Simulation summary

SiO₂ (amorphous, surface OH: 4.1 nm⁻²), band of the antisymmetric Si-O stretch of O bonded to two Si (the lower in wavenumber of 2 such; one mode per cell) at the reacting site after the step O-H* + O-SiMe2(NMe2)* → (O)2SiMe2* + HNMe2 (earlier: SiMe2(NMe2)2 binds at O-H and loses NMe2 as HNMe2), 1.5 nm² cell / DFT (PBEsol) (remark: not checked against measurements; one small patch, and a learned potential made the glass; the product may have lower forms) / out-of-plane IR intensity per cell: 8.2 km/mol